Computed values

compound & symmetry & case & method & remark & result \\
\hline
InNaO & P4/mmm & - & MS2 & - & DOS within ~0.4 eV of E$_{F}$ 0.218 states/eV per atom \\
monoclinic In8TeSSe6 & Cm & -0.8% isotropic strain within the (100) plane & r2SCAN+D3(BJ) & - & distance from indium to the furthest atom in its first coordination sphere 2.793 Å \\
Li$_{2}$TaNbO$_{6}$ & R-3 & uniaxially strained by +1% along [11-20] & PBEsol & doubtful & average electron effective mass 0.60 m₀ \\
BaSrNb$_{2}$O$_{6}$ & P4/mmm & - & WC & - & DOS within ~0.2 eV of E$_{F}$ 0.258 states/eV per atom \\